Computed values

crystal & symmetry & case & theory & electronic density of states near the Fermi level (within about 0.4 eV) [states/eV per atom] \\
\hline
Al6N3P2As & Pmm2 & at 4 GPa & hybrid DFT (HSE06) & 0.079 \\